Calculated properties

We ran r²SCAN+rVV10 on a rearranged form of amorphous SiO2 with OH, after replacing 4.1 OH per nm² by F (1.45 nm² cell) (remark: a rebuilt layer, which a real surface needn't reach; one patch of a glass that a learned potential made) and found that its back bonds broken per computational cell is 1. When I/Al(110) with 4.4 I atoms nm⁻² adsorbed on the originally clean surface (0.90 nm^2 surface supercell) is calculated with r²SCAN+rVV10, the back bonds broken per computational cell is 0.0. When originally adsorbate-free amorphous Al₂O₃ following an uptake of 0.9 HF per nm² (1.11 nm^2 surface supercell) is calculated with r²SCAN+rVV10 (remark: a rebuilt layer, which a real surface needn't reach; one patch of a glass that a learned potential made), the back bonds broken per computational cell is 1. When a rearranged form of fluorinated β-Ga2O3(010), with terminal F and bridging F, after adsorbing 0.7 HF per nm² (1.37 nm² cell) is calculated with r²SCAN+rVV10 (remark: a rebuilt layer, which a real surface needn't reach), the back bonds broken per computational cell is 1. We ran r²SCAN+rVV10 on hydroxylated monoclinic HfO₂(001), with 7.6 bridging OH per nm², after replacing 5.7 OH per nm² by Cl (1.05 nm^2 surface supercell) and found that its back bonds broken per computational cell is 0.0. When initially bare Ge(100), with buckled dimers (p(2×2)), after adsorbing 3.1 Cl per nm² (1.28 nm² cell) is calculated with r²SCAN+rVV10, the back bonds broken per computational cell is 0.0. We ran r²SCAN+rVV10 on hydroxylated monoclinic ZrO₂(1̄11) with 4.5×10¹⁴ bridging OH/cm², after adsorbing 6.0×10¹⁴ HF/cm² (1.33 nm^2 surface supercell) (remark: a rebuilt layer, which a real surface needn't reach) and found that its back bonds broken per computational cell is 7. We ran r²SCAN+rVV10 on F-covered diamond(100) at 19.8 F atoms/nm², starting from the clean (2×1) symmetric-dimer surface (1.01 nm^2 surface supercell) (remark: a rebuilt layer, which a real surface needn't reach; r2SCAN+rVV10's magnetism here may be an artefact; this coverage is unstable against its neighbours, or a lower structure was missed) and found that its back bonds broken per computational cell is 6. We ran r²SCAN+rVV10 on NiAl(110) slab, initially bare, with S surface coverage of 17.3 atoms per square nanometre (0.92 nm^2 surface supercell) (remark: a rebuilt layer, which a real surface needn't reach; r2SCAN+rVV10's magnetism here may be an artefact) and found that its back bonds broken per computational cell is 45. We ran r²SCAN+rVV10 on I/Cu(100) with 1.0 I atoms nm⁻² adsorbed on the originally clean surface (1.01 nm^2 surface supercell) and found that its back bonds broken per computational cell is 0.0. We ran r²SCAN+rVV10 on TiN(100), starting from the clean surface, with 2.8 N per nm² each exchanged for 2 O (0.71 nm^2 surface supercell) (remark: a rebuilt layer, which a real surface needn't reach) and found that its back bonds broken per computational cell is 2. When Si(111), with one H on each top Si atom, after adsorbing 3.5 HF per nm² (1.15 nm² cell) is calculated with r²SCAN+rVV10 (remark: a rebuilt layer, which a real surface needn't reach), the back bonds broken per computational cell is 5.